DFT results

* an O vacancy holding two H in amorphous In-Ga-Zn oxide (In:Ga:Zn = 1:3:2), 8 sampled sites that can trap electrons, Fermi level at the conduction band minimum: DD-PBE0 (remark: a learned potential made the glass; not checked against measurements) fraction of sites with thermodynamically stable charge state 0 62 %, fraction of sites with thermodynamically stable charge state +2 38 %
* O vacancy occupied by two H in amorphous Ga-Zn oxide with Ga:Zn = 2:1, 8 sampled sites that can trap electrons, Fermi level at the conduction band minimum: HSE06 (relaxed in HSE06) (remark: a learned potential made the glass; not checked against measurements) fraction of sites with thermodynamically stable charge state 0 62 %, fraction of sites with thermodynamically stable charge state +2 38 %